r2SCAN predicts that CoRuTa [P6_3/mmc] (at 9 GPa) has a cell parameter a of 4.182 angstrom, a unit cell dimension c of 5.227 angstrom, a volumetric mass density of 14.30 g/cm³, an average distance from each atom to its closest neighbor of 2.481 angstrom, a minimum first-shell distance around Ru of 2.613 angstrom and a longest Ru bond length in the first coordination shell of 2.746 angstrom.

r2SCAN gives Hg7Se6Te [R3m] (at 2 GPa) a cell parameter a of 4.357 angstrom, a unit cell dimension c of 74.73 angstrom, a volumetric mass density of 8.131 g/cm³, an average distance from each atom to its closest neighbor of 2.653 angstrom, a minimum first-shell distance around Hg of 2.618 angstrom and a longest Hg bond length in the first coordination shell of 2.801 angstrom.

M06-2X predicts that AlPtTa [F-43m] (-2.4% [110] uniaxial strain) has a calculated E_g^dir of 3.224 eV.

PET-OMat-S+D3(BJ) (machine-learned potential) predicts that PbCd3STe3 [P3m1] (remark: without LO-TO splitting) has a maximum zone-center phonon frequency (no LO-TO splitting) of 247 cm^-1.

PBEsol gives B4P2AsSb [P-4m2] a cell volume per atom of 13.4 Å3/atom.

SevenNet-0 (machine-learned potential) predicts that Ga4NAs3 [Amm2] (on the lattice of Al4NAs3) has a min. optical phonon freq. at Γ (imag. as negative) of 49.83 cm^-1.

HSE06+D3(BJ) gives BiSbSe3 [Pmn2_1] a mixing energy relative to Sb2Se3 and Bi2Se3 in the Pnma structure of 7.160 meV atom⁻¹.

r2SCAN predicts that Lu4Se5S [Pm] has a direction-averaged hole mass m_h (harmonic mean) of 0.735 m₀.

r2SCAN+D3(BJ) predicts that AuAsS2 [Cm] has a calculated band gap of 0.17 eV.

r2SCAN gives La2SH4 [R-3m] (fixed Ac2SH4 cell) (remark: without LO-TO splitting) a maximum zone-center phonon frequency (no LO-TO splitting) of 933 cm^-1.

PBEsol gives CaYPd4Mg2 [P-6m2] a cell volume per atom of 19.3 Å3/atom.

evGW@r2SCAN gives MgCd2ZnSe4 [Pm] (at 1 GPa) a calculated band gap of 2.61 eV.

MS2 predicts that Hf3WSe5Te3 [P3m1] has a calculated band gap of 0.00 eV.

OFR2 predicts that Hf3FeRh2 [P4/mmm] has a formation energy per atom of -0.68 eV per atom.

PBEsol predicts that InVZr2 [P4/mmm] has an incompressibility of 114 GPa.

r2SCAN predicts that Sc2Mn2CoNi3 [Fmmm] has a formation energy per atom of -0.36 eV per atom.